First-principles data

Q: What does hybrid DFT (HSE06) give for GaAsO4 [#62]?
A: The enthalpy of formation is -1.53 eV per atom.
Experimentally, GaAsO4 (P3121) has a formation enthalpy of -240.6 kcal/mol (298 K).

Task: estimate the DFT (LDA) result for Pd5PbBi [#8].
Answer: enthalpy of formation -0.24 eV per atom

Task: estimate the hybrid DFT (HSE06) result for MgZnGeO4 [#91].
Answer: enthalpy of formation -2.05 eV per atom

Task: estimate the DFT (r2SCAN) result for TiFe4Co4 [I4/mmm].
Answer: enthalpy of formation -0.17 eV per atom

Task: estimate the r²SCAN+rVV10 result for Cs2RbAl2AsSe3 [Pmn21].
Answer: enthalpy of formation -1.09 eV per atom

Q: What does r²SCAN+rVV10 give for Tl2Cd7Te10 [#5]?
A: The enthalpy of formation is -0.40 eV per atom.

Task: estimate the DFT (r2SCAN) result for YPd2 [Fd-3m].
Answer: enthalpy of formation -0.81 eV per atom

Q: What does r²SCAN+D4 give for As3Se4 [C2/m]?
A: The enthalpy of formation is 0.00 eV per atom.

Task: estimate the DFT (r2SCAN) result for Hf5TaN6 [C2/m].
Answer: enthalpy of formation -1.74 eV per atom

Q: What does vdW-DF3-opt2 give for Si15AsSe16S16 [#1]?
A: The enthalpy of formation is -0.47 eV per atom.

Q: What does DFT (r2SCAN) give for Li4ZnN2 [#166]?
A: The enthalpy of formation is -0.48 eV per atom.

Task: estimate the DFT (r2SCAN) result for CoNi2GeAs [Pnma].
Answer: enthalpy of formation -0.16 eV per atom